Calculated properties

Tl3NbS4 in I-43m, cubic | r2SCAN+rVV10 | avg. Bader vol. (Tl): 29.2 Å3 | avg. Bader vol. (Nb): 14.2 Å3 | avg. Bader vol. (S): 30.2 Å3
NaW2O5(AsO4) in P2_12_12_1, orthorhombic | r2SCAN | band gap pressure coefficient: 8.3 meV/GPa | calculated slope of Eg versus the natural logarithm of volume: -0.40 eV | calculated direct-gap volume deformation potential aV: -0.40 eV | modulus of hydrostatic compression: 48.5 GPa
Y4Rh9Ge5 in R-3m | r2SCAN | elastic stiffness constant C11: 277 GPa | elastic stiffness constant C12: 89.7 GPa | elastic stiffness constant C13: 113 GPa | elastic stiffness constant C33: 313 GPa | elastic stiffness constant C44: 63.9 GPa | elastic stiffness constant C14: 7.5 GPa
CsCl-type SnTe | r2SCAN+rVV10 | ωp: 6.80 eV | vF,rms: 8.42 ×10⁵ m/s | ρλ: 9.85 ×10⁻¹⁶ Ω m²
AsSe in P-3m1, trigonal | r2SCAN+rVV10 | bulk modulus: 40 GPa
PdRuO4 in Cmmm | r2SCAN | Fermi-level density of states: 0.30 per eV per atom
SrMg11Ni in C2/m, monoclinic | r2SCAN | occupation n_3d per Ni atom: 9.1 | nickel 3d band centre (filled states only, Fermi level at zero): -1.31 eV
Li3V5O8 in C2/m | r2SCAN+U | effective density of states in the valence band at 300 K: 4.3e+20 cm⁻³ | energy separation to the next valence band of the same spin: 0.03 eV | energy separation between the spin-up and spin-down valence-band maxima: 0.01 eV